* α-cristobalite SiO2(101) with 2.4 OSiMe3 and 2.4 OH per nm², O atom (in C5H8O2; bonded to C, and to Si of the surface; accepting an H bond from O) of reacted acetylacetone (enol) (turned into C6H11O2 (with CH3 from the slab, on Si)), coverage 0.61 per nm²: PBEsol ΔSCF on r²SCAN+rVV10 geometries (remark: its lab check passed, but had no case like this; one of several forms of this termination; other products may be lower) O 1s XPS peak position on a binding-energy scale zeroed at the adsorbate-free surface's vacuum level and calibrated with one measured line 536.68 eV, ΔEB(O 1s) relative to the substrate line -0.54 eV
* pristine am-Al2O3 surface, surface O atom (bonded to H and 2 Al; level with the adsorbate-free surface's top heavy atom) beside reacted HCl (split into Cl (on Al) and H (on O)), θ = 0.90 nm⁻²: HSE06 ΔSCF on r²SCAN+rVV10 geometries (remark: its lab check passed, but had no case like this; one small patch, and a learned potential made the glass; other products may be lower) O 1s XPS peak position on a binding-energy scale zeroed at the adsorbate-free surface's vacuum level and calibrated with one measured line 538.99 eV, ΔEB(O 1s) relative to the substrate line 2.16 eV
* hydroxylated monoclinic HfO2(-111), with 2.3 terminal OH and 2.3 bridging OH per nm², surface O atom (bonded to 2 Hf, and to Hf of the adsorbate; 0.6 Å below the adsorbate-free surface's top heavy atom; one of 2 alike) beside the adsorbed product of the step O-H* + (O)2Hf(C5H5)(NMe2)* → (O)3Hf(C5H5)* + HNMe2 (earlier: HfCp(NMe2)3 binds at O-H and loses NMe2 as HNMe2, then the grafted group loses NMe2 as HNMe2 to another O-H), coverage 0.76 per nm²: r²SCAN ΔSCF on r²SCAN+rVV10 geometries (remark: its lab check passed, but had no case like this; the product may have lower forms) O 1s XPS peak position on a binding-energy scale zeroed at the adsorbate-free surface's vacuum level and calibrated with one measured line 535.65 eV, ΔEB(O 1s) relative to the substrate line 0.45 eV, O 1s XPS shift due to initial-state effects, measured from the substrate's own peak 0.34 eV, screening component of the substrate-referenced oxygen 1s binding-energy shift 0.11 eV
* amorphous InGaZnO4 with 6.9 OH per nm², O atom (bonded to C, and to Ga of the surface; accepting an H bond from O) of intact adsorbed hexafluoroacetylacetone (enol), coverage 0.86 per nm²: r²SCAN ΔSCF on r²SCAN+rVV10 geometries (remark: its lab check passed, but had no case like this; one small patch, and a learned potential made the glass; the surface is metastable, as it has a lower form; at best metastable, as a reacted form is lower; a bond of the surface opens) O 1s XPS peak position on a binding-energy scale zeroed at the adsorbate-free surface's vacuum level and calibrated with one measured line 536.89 eV, ΔEB(O 1s) relative to the substrate line 2.35 eV, O 1s XPS shift due to initial-state effects, measured from the substrate's own peak 1.08 eV, screening component of the substrate-referenced oxygen 1s binding-energy shift 1.27 eV
* pristine iridium (111) substrate, O atom (bonded to C) of intact adsorbed CO, θ = 0.98 nm⁻²: RPBE ΔSCF on r²SCAN+rVV10 geometries Fermi-referenced O 1s XPS binding energy calibrated to a single measured peak 532.05 eV
* Ru(0001)-(2×2) with 0.25 ML of O in hcp sites, surface O atom (bonded to Ru, and to Al of the adsorbate; 0.8 Å above the adsorbate-free surface's top heavy atom) beside reacted AlH3(NMe3) (split into C3H11AlN (on O and Ru) and H (on Ru)), θ = 0.99 nm⁻²: RPBE ΔSCF on r²SCAN+rVV10 geometries (remark: its lab check passed, but had no case like this; other products may be lower) Fermi-referenced O 1s XPS binding energy calibrated to a single measured peak 528.63 eV